Calculated properties

beryllium tetraboride (BeB4) in Im-3m, no. 229 by r2SCAN -> crystal density 2.49 g/cc, signed distance to the hull of all other phases (positive above) 1132 meV atom⁻¹, cohesive energy E_c 4.68 eV per atom, total DOS at the Fermi energy 0.18 per eV per atom [measured: BeB4 (tetragonal): density 2.57 g/cm³ (300 K, pycnometric)]
DyGa in Cmcm by r2SCAN -> crystal density 8.16 g/cc, signed distance to the hull of all other phases (positive above) -41 meV atom⁻¹, total DOS at the Fermi energy 0.55 per eV per atom
HoNiP (holmium nickel phosphide) in P63/mmc, no. 194 by r2SCAN -> crystal density 8.52 g/cc, signed distance to the hull of all other phases (positive above) -52 meV atom⁻¹, total DOS at the Fermi energy 0.45 per eV per atom
Zr2O (zirconium oxide) in I41/amd, no. 141 by r2SCAN -> crystal density 6.89 g/cc, signed distance to the hull of all other phases (positive above) 79 meV atom⁻¹, cohesive energy E_c 6.63 eV per atom, total DOS at the Fermi energy 0.33 per eV per atom
LaCuO3 (lanthanum copper oxide) in C2/m, no. 12 by r²SCAN+U -> crystal density 5.86 g/cc, signed distance to the hull of all other phases (positive above) 155 meV atom⁻¹, total DOS at the Fermi energy 0.41 per eV per atom
Y-Tc-Ru compound YTcRu in Amm2, no. 38 by r2SCAN -> crystal density 8.87 g/cc, signed distance to the hull of all other phases (positive above) -14 meV atom⁻¹, cohesive energy E_c 5.84 eV per atom, total DOS at the Fermi energy 0.71 per eV per atom
Zn3Mn3GeReN8 in R3m by r2SCAN -> crystal density 6.37 g/cc, signed distance to the hull of all other phases (positive above) 70 meV atom⁻¹, cohesive energy E_c 4.28 eV per atom, total DOS at the Fermi energy 0.12 per eV per atom
molybdenum mononitride (MoN) in P-6m2, no. 187 by r2SCAN -> crystal density 9.13 g/cc, signed distance to the hull of all other phases (positive above) 59 meV atom⁻¹, cohesive energy E_c 5.70 eV per atom, total DOS at the Fermi energy 0.37 per eV per atom [measured: MoN (hexagonal): density 9.2 g/cm³ (298 K)]